Q: What does PBEsol give for PdCuZnAl (P4mm)?
A: The frequency of the lowest Γ-point optical mode (negative values denote imaginary frequencies) is 123.0 cm⁻¹.

Q: What does HSE06 give for the (010) surface of LaBiO3 (P21/c) (12.7 Å film) (remark: doubtful: the cells may differ in a second way, such as a distortion that only some of them made, so their differences needn't come from the stated change)?
A: The calculated energy gap is 3.47 eV.

Task: estimate the N12 result for the (110) surface of Sr4CaTe5 (I4/mmm) (9.8 Å film).
Answer: ionisation energy 4.17 eV

Task: estimate the LDA result for In$_{2}$GaSbP$_{2}$ (C2/m) (remark: doubtful: it includes the strain energy of another functional's geometry).
Answer: excess enthalpy over a mechanical mixture of C2/m In$_{2}$GaSb$_{3}$ and C2/m In$_{2}$GaP$_{3}$ 10.46 meV per atom

Task: estimate the r2SCAN result for Ra2YMoO6 (Fm-3m).
Answer: length of lattice vector a 8.475 Å, ρ$_{calc}$ 7.997 g/cm3, average nearest-neighbor distance 2.210 Å and min. internuclear distance 1.977 Å

Task: estimate the r2SCAN result for MgZnSiO4 (Cm).
Answer: length of lattice vector a 10.16 Å, unit cell dimension b 6.000 Å and c 7.030 Å

Q: What does LDA+U give for a neutral O vacancy (Vac$_\text{O}$) in RbVOBr$_{4}$ (C2) (supercell of 28 atoms)?
A: The calculated HOMO-LUMO gap is 0.875 eV.

Task: estimate the PBEsol result for Ir$_{4}$Co$_{5}$ (I4/mmm).
Answer: V/N 12.0 Å³ per atom